Compound & Symmetry & System & Theory & Remark & Result \\
\hline
orthorhombic ordered Hf0.5Zr0.5O2 & Cmmm, #65 & Zr-site Ga & DFT (r2SCAN) & - & Bader charge of the Ga atom (defect charge +2) 2.00 e; Bader charge of the Ga atom (defect charge -1) 2.02 e \\
amorphous GaF3 & - & top Ga atom (originally bonded to 5 F) carrying 3 Cl (the surface has 3 F fewer), 1.39 nm² cell & r²SCAN+rVV10 & one site of one small amorphous model & Bader charge of the Ga atom 1.86 e; total Bader charge of the ligands -1.60 e; outward displacement of the Ga atom 0.22 Å; length of the Ga atom's shortest bond to the surface 1.84 Å; number of the Ga atom's remaining bonds to the surface 2 \\
GaN(0001), with three Cl for every four top Ga atoms & - & top Ga atom (originally bonded to 3 N and 2 Cl) carrying 2 hfac (the surface has 2 Cl fewer), 1.05 nm^2 surface supercell & r²SCAN+rVV10 & a state may be metastable; crowded by its periodic images; the polar slab has an unscreened field & Bader charge of the Ga atom 1.98 e; total Bader charge of the ligands -1.39 e; outward displacement of the Ga atom 3.75 Å; length of the Ga atom's shortest bond to the surface 2.39 Å; number of the Ga atom's remaining bonds to the surface 2 \\
fluorinated (010)-oriented beta-phase Ga2O3, fluorine areal density 11.6×10¹⁴ cm⁻² & - & top Ga atom (originally bonded to 3 F and 2 O) carrying 1 CH3COO (the surface has 1 F fewer), 1.37 nm^2 surface supercell & r²SCAN+rVV10 & the surface is metastable, as it has a lower form & Bader charge of the Ga atom 2.12 e; total Bader charge of the ligands -0.60 e; outward displacement of the Ga atom 0.17 Å; length of the Ga atom's shortest bond to the surface 1.91 Å; number of the Ga atom's remaining bonds to the surface 5 \\
sapphire (Al2O3) & - & Al-site Ga & DFT (r2SCAN) & - & Bader charge of the Ga atom (defect charge 0) 2.02 e; Bader charge of the Ga atom (defect charge -2) 0.80 e \\
monoclinic ZrO2 & - & Zr-site Ga & DFT (r2SCAN) & this charge state isn't settled & Bader charge of the Ga atom (defect charge -2) 1.85 e \\
w-AlN & - & Al-site Ga & DFT (r2SCAN) & - & Bader charge of the Ga atom (defect charge 0) 1.65 e \\
trigonal YOF & - & Y-site Ga & DFT (r2SCAN) & - & Bader charge of the Ga atom (defect charge 0) 1.92 e; Bader charge of the Ga atom (defect charge -2) 0.81 e \\
clean AlAs(110) surface & - & reaction Ga (adatom) + Al (top layer) → Ga (top layer) + Al (adatom) (incorporation of an adatom), periodic surface cell, 1.36 nm² & r²SCAN+rVV10 & includes a rearrangement of the surface & Bader charge of the Ga atom (as an adatom) 0.14 e \\
beta-Si3N4 & P63/m, #176 & Si-site Ga & DFT (r2SCAN) & - & Bader charge of the Ga atom (defect charge 0) 1.78 e; Bader charge of the Ga atom (defect charge -1) 1.78 e \\
alpha-As2Se3 & - & As-site Ga, 4e site, 3-fold Se coordination, ⟨d⟩ = 2.42 Å & r²SCAN+rVV10 & - & Bader charge of the Ga atom (defect charge 0) 1.04 e; Bader charge of the Ga atom (defect charge -2) 0.53 e \\
monoclinic ordered Sc0.125Al0.875N & Cm, #8 & Al-site Ga, chemically ordered alloy, 2a site, 4 N neighbors, mean bond length 1.91 Å & DFT (r2SCAN) & - & Bader charge of the Ga atom (defect charge 0) 1.63 e \\
wurtzite BeO & P63mc & Ga on Be's site & DFT (r2SCAN) & - & Bader charge of the Ga atom (defect charge +1) 1.94 e; Bader charge of the Ga atom (defect charge -1) 0.77 e; Bader charge of the Ga atom (defect charge -3) -0.60 e \\
monoclinic Al7BN8 & Cm, #8 & B-site Ga, ordered phase of the alloy & DFT (r2SCAN) & this charge state isn't settled; may be far off, from a poor partition & Bader charge of the Ga atom (defect charge -2) 1.66 e \\